crystal, system, method, Bader charge of Si (ground state) [e], change in the Bader charge of Si (from the perfect crystal) [e]
low quartz (SiO2), "pair made of a silicon-site vacancy and oxygen-site fluorine, charge -3, atom: Si with 1 F at 1.58 Å and 3 O at 1.61 to 1.63 Å, 1.6 Å from the defect", r2SCAN, 3.24, 0.01